First-principles data

Formula & Symmetry & Case & Theory & Remark & E$_{form}$ [eV] \\
\hline
Sr$_{3}$Si$_{2}$B$_{6}$O$_{16}$ & P$\bar{1}$ & V$_{\mathrm{Si}}^{×}$ defect, silicon-rich environment & r²SCAN & ends as another defect, in which one B atom has moved into the empty site & 11.61 \\
Dy$_{2}$Pd$_{2}$Pb & P4/mbm & V$_{\mathrm{Pb}}^{×}$ defect, lead-rich environment & r²SCAN & ends as Pd on Pb's site, 4.8 Å from a vacancy of Pd & 1.83 \\
Li2RhF6 & P42/mnm & neutral Rh vacancy, Rh-rich & r²SCAN & ends as another defect, in which one Li atom has moved into the empty site & 9.40 \\
orthorhombic Cu$_3$KSe$_5$Tm$_2$ & Cmcm & neutral missing Tm atom, Tm-rich & r²SCAN & ends as another defect, in which one Cu atom has left its own site and ends 1.6 Å from the empty one & 5.71 \\
LaPd2Ga2 & P4/nmm & neutral La vacancy, La-rich & r²SCAN & ends as another defect, in which one Pd atom has left its own site and ends 1.2 Å from the empty one & 3.95 \\
Cr$_{3}$PdN & P$\bar{4}$m2 & V$_{\mathrm{Pd}}^{×}$ defect, palladium-rich environment & r²SCAN & - & 2.31 \\
breathing pyrochlore CuInCr$_{4}$Se$_{8}$ & - & V$_{\mathrm{Cr}}^{×}$ defect, chromium-rich environment & r²SCAN & ends as In on Cr's site, 4.4 Å from a vacancy of In & 3.18 \\
2H-CuAlO2 & P63/mmc & neutral Al vacancy, Al-rich & r²SCAN & ends as Cu on Al's site, 4.3 Å from a vacancy of Cu & 7.65 \\
AgBi$_{6}$S$_{9}$ & C2/m & V$_{\mathrm{Ag}}^{×}$ defect, silver-rich environment & r2SCAN+rVV10 & ends as Bi on Ag's site, 4.6 Å from a vacancy of Bi & -0.15 \\
Sr$_{2}$Bi$_{2}$O$_{7}$ & Imma & V$_{\mathrm{Bi}}^{×}$ defect, 4b lattice site, (x, y, z) = (0, 0, 0.5), Bi-rich chemical potential limit & r²SCAN & - & 7.90 \\
Zr2V2C3 & C2/m & neutral Zr vacancy, Zr-rich & r²SCAN & ends as V on Zr's site, 4.4 Å from a vacancy of V & 5.73 \\
TlBiTe$_{2}$ & R$\bar{3}$m & V$_{\mathrm{Bi}}^{×}$ defect, bismuth-rich environment & r2SCAN+rVV10 & ends as Tl on Bi's site, 4.7 Å from a vacancy of Tl & 1.78 \\
pyrochlore Y$_{2}$Ir$_{2}$O$_{7}$ & - & V$_{\mathrm{O}}^{×}$ defect, Wyckoff position 48f (0.41, 0.12, 0.12), in the O-rich limit & r²SCAN & - & 3.95 \\
kesterite Cu$_{2}$ZnSnS$_{4}$ & - & V$_{\mathrm{Sn}}^{×}$ defect, tin-rich environment & r²SCAN & ends as Cu on Sn's site beside a vacancy of Cu & 2.34 \\
ZrCr$_{5}$P$_{3}$ & P2$_{1}$/m & V$_{\mathrm{Zr}}^{×}$ defect, zirconium-rich environment & r²SCAN & ends as Cr on Zr's site beside a vacancy of Cr & 3.27 \\
Hf$_{2}$Au & I4/mmm & V$_{\mathrm{Hf}}^{×}$ defect, hafnium-rich environment & r²SCAN & ends as Au on Hf's site beside a vacancy of Au & 3.09 \\
half-Heusler MgNiSb & - & V$_{\mathrm{Sb}}^{×}$ defect, antimony-rich environment & r²SCAN & ends as Ni on Sb's site beside a vacancy of Ni & 3.10 \\
19H-SiC & P3m1 & neutral Si vacancy, site 1c at 2/3 1/3 0.95, Si-rich & r²SCAN & - & 7.55 \\
CuAu-ordered CuInS2 & P-4m2 & neutral In vacancy, In-rich & r²SCAN & ends as Cu on In's site beside a vacancy of Cu & 2.37 \\
orthorhombic Cu$_{2}$GeSe$_{3}$ & - & V$_{\mathrm{Ge}}^{×}$ defect, germanium-rich environment & r²SCAN & ends as Cu on Ge's site beside a vacancy of Cu & 0.80 \\
SrCa2LaPt & P4/mmm & neutral La vacancy, La-rich & r²SCAN & ends as Sr on La's site beside a vacancy of Sr & 1.22 \\
Mn$_{2}$CoSn & Imm2 & V$_{\mathrm{Co}}^{×}$ defect, cobalt-rich environment & r²SCAN & - & 0.54 \\
Ag2MgSiTe4 & I-42m & neutral Mg vacancy, Mg-rich & r2SCAN+rVV10 & ends as Ag on Mg's site, 4.4 Å from a vacancy of Ag & 2.38 \\
AgAl$_{3}$As$_{2}$Se$_{2}$ & P$\bar{4}$m2 & V$_{\mathrm{Al}}^{×}$ defect, Wyckoff 2f, x = 0.5, y = 0.5, z = 0.26, aluminum-rich growth conditions & r²SCAN & ends as Ag on Al's site, 4.2 Å from a vacancy of Ag & 3.61 \\